Calculated properties

tetragonal KTlCl4 in I4_1/a, (001) surface, thickness t = 7.5 Å
functional: r2SCAN meta-GGA
surface energy σ: 0.11 J/m^2

HfNiGe2 in Pmn21, (100) surface, 7.8 Å film
functional: PET-OMAD-S (machine-learned potential)
surface energy σ: 1.43 J/m^2

V3Mo2Rh in P4/mmm, (110) surface, 6.4 Å film
functional: HSE12
remark: doubtful: it includes the strain energy of another functional's geometry
surface energy σ: 3.05 J/m^2

Be2HgZnS4 in Cm, (010) surface, 5.5 Å film
functional: DFT (PBEsol)
surface energy σ: 0.41 J/m^2

tetragonal ScZrZn2 in P4/mmm, (110) surface, thickness t = 4.6 Å
functional: HSEsol+SOC
remark: doubtful: it includes the strain energy of another functional's geometry
surface energy σ: 1.79 J/m^2

monoclinic Rh2Ga5 in C2/c, (001) surface, thickness t = 3.6 Å
functional: PET-OMAD-S (machine-learned potential)
remark: doubtful
surface energy σ: 1.22 J/m^2

tetragonal Ti2NbRu3 in P4/mmm, (101) surface, thickness t = 8.7 Å
functional: BEEF-vdW
remark: doubtful: it includes the strain energy of another functional's geometry
surface energy σ: 2.76 J/m^2

orthorhombic TaV2Si6 in C222, (001) surface, thickness t = 12.8 Å
functional: PET-OMAD-S (machine-learned potential)
surface energy σ: 2.16 J/m^2

tetragonal Cs2GeCl5Br in I4mm, (100) surface, thickness t = 7.3 Å
functional: HISS
remark: doubtful: it includes the strain energy of another functional's geometry
surface energy σ: 0.09 J/m^2

orthorhombic Ti3MoRh in Cmcm, (001) surface, thickness t = 6.6 Å
functional: HSE12s
remark: doubtful: it includes the strain energy of another functional's geometry
surface energy σ: 2.40 J/m^2

hexagonal Rh3Cu in P-6m2, (11-20) surface, thickness t = 8.0 Å
functional: r²SCAN-L
remark: doubtful: it includes the strain energy of another functional's geometry
surface energy σ: 2.14 J/m^2

tetragonal Nb5Se4 in I4/m, (101) surface, thickness t = 9.7 Å
functional: DFT (PBEsol)
surface energy σ: 1.54 J/m^2

tetragonal BaNi2Ga2 in I4/mmm, (100) surface, thickness t = 10.4 Å
functional: PET-OMat-S (machine-learned potential)
surface energy σ: 0.74 J/m^2

monoclinic TaNbP2 in Pc, (010) surface, thickness t = 14.1 Å
functional: r2SCAN meta-GGA
surface energy σ: 2.39 J/m^2

cubic IrPdCuGa in F-43m, (110) surface, thickness t = 10.6 Å
functional: r²SCAN+SOC
remark: doubtful: it includes the strain energy of another functional's geometry
surface energy σ: 1.75 J/m^2

tetragonal TiNiSi2 in P4/nmm, (101) surface, thickness t = 9.8 Å
functional: r2SCAN meta-GGA
surface energy σ: 2.07 J/m^2

orthorhombic Cu2SiS3 in Cmc2_1, (100) surface, thickness t = 10.8 Å
functional: PET-MAD-S 1.6+D3(BJ) (machine-learned potential)
surface energy σ: 0.46 J/m^2

rhombohedral CuCoS2 in R-3m, (11-20) surface, thickness t = 5.0 Å
functional: r²SCAN+rVV10
surface energy σ: 1.05 J/m^2

monoclinic Nb2CoSi2 in C2/m, (010) surface, thickness t = 5.5 Å
functional: r²SCAN+rVV10
surface energy σ: 3.15 J/m^2

tetragonal SrScSn in P4/nmm, (100) surface, thickness t = 9.5 Å
functional: DFT (PBEsol)
surface energy σ: 0.91 J/m^2

monoclinic ScGa2AlO6 in C2/c, (001) surface, thickness t = 7.7 Å
functional: BEEF-vdW
remark: doubtful: it includes the strain energy of another functional's geometry
surface energy σ: 1.36 J/m^2

hexagonal CaAuAs in P6_3mc, (11-20) surface, thickness t = 4.4 Å
functional: PET-OMAD-S (machine-learned potential)
surface energy σ: 0.88 J/m^2

rhombohedral AgRu in R-3m, (11-20) surface, thickness t = 5.4 Å
functional: DFT-LDA
remark: doubtful: it includes the strain energy of another functional's geometry
surface energy σ: 2.18 J/m^2

cubic YScPd2 in Fm-3m, (110) surface, thickness t = 7.1 Å
functional: vdW-DF3-opt1
remark: doubtful: it includes the strain energy of another functional's geometry
surface energy σ: 1.29 J/m^2

rhombohedral Rh2NiAl4 in R-3m, (0001) surface, thickness t = 13.3 Å
functional: r2SCAN meta-GGA
surface energy σ: 1.63 J/m^2

Ti3Rh in Cmcm, (001) surface, 17.5 Å film
functional: rev-vdW-DF2
remark: doubtful: it includes the strain energy of another functional's geometry
surface energy σ: 2.23 J/m^2

ScNi2Ge3 in I4/mmm, (001) surface, 11.9 Å film
functional: DFT-LDA
remark: doubtful: it includes the strain energy of another functional's geometry
surface energy σ: 1.56 J/m^2

α-RhBi2, (001) surface, thickness t = 9.3 Å
functional: MACE-MPA-0 (machine-learned potential)
remark: doubtful
surface energy σ: 0.57 J/m^2

orthorhombic Mg3RhGa2 in Immm, (010) surface, thickness t = 8.8 Å
functional: BEEF-vdW
remark: doubtful: it includes the strain energy of another functional's geometry
surface energy σ: 0.92 J/m^2

SrRhCoSi2 in I-4m2, (100) surface, 6.0 Å film
functional: BLYP
remark: doubtful: it includes the strain energy of another functional's geometry
surface energy σ: 1.13 J/m^2

monoclinic Ni2GaS3 in Cc, (010) surface, thickness t = 10.8 Å
functional: MACE-MPA-0 (machine-learned potential)
surface energy σ: 0.48 J/m^2

rutile VO2 in P42/mnm, (100) surface, 11.3 Å film
functional: DFT (PBEsol)
surface energy σ: 0.70 J/m^2